DFT results

Task: estimate the DFT-r2SCAN result for the 237Np Mössbauer spectrum of NpCaRb2O6 (No. 225).
Answer: isomer shift (IS) at the Np site relative to NpAl2 -90 mm/s and Mössbauer quadrupole coupling of neptunium 0.00 mm/s